Computed values

| compound | case | theory | remark | most stable coverage by energy per molecule (among 2.05, 2.74 and 3.08) [molecules/nm²] |
|---|---|---|---|---|
| clean α-Al<sub>2</sub>O<sub>3</sub>(1-102) surface | ordered monolayer of the amine C10H6F17N (R-NH2 → RNH2*, R = 1H,1H,2H,2H-perfluorodecyl) | BEEF-vdW on rev-vdW-DF2 geometries | this kind of calculation missed its lab check | 2.74 |